Computed values

We ran r2SCAN+rVV10 on Ta5S2 (space group I4/mmm) and found that its net magnetic moment μ is 0.00 μB/atom.
When Ba4Zn3Si20 (space group Pm-3n) is calculated with r²SCAN, the cell volume per atom is 21.0 Å³/atom.
When ThB4O8 (space group C2/m) is calculated with HSE, the ΔHf is -2.83 eV per atom.
When V2TiO7 (space group C2/c) is calculated with r2SCAN+U+rVV10, the ΔHf is -2.56 eV per atom.
We ran r²SCAN on V9S11 (space group C2/m) and found that its ΔHf is -1.23 eV per atom.
When BAs3O6 (space group P-1) is calculated with HSEsol, the net magnetic moment μ is 0.00 μB/atom.
We ran r2SCAN, against HSE06's band edges on a Na interstitial (Na_i) in wurtzite BeO (space group P6_3mc) and found that its defect donor level below the conduction band edge is 1.76 eV, its acceptor transition level relative to the valence band maximum is 7.82 eV and its min(ET − EV, EC − ET) for the deepest defect level is 1.76 eV.
When SnIn2HgP4 (space group I-42m) is calculated with r2SCAN+rVV10, the cell volume per atom is 25.3 Å³/atom.